Task: estimate the DFT-LDA result for Sn4Ge4SeSTe6 [Pm].
Answer: mixing energy relative to Sn₂Ge₂STe₃ and Sn₂Ge₂SeTe₃ in the R3m structure 0.825 meV/atom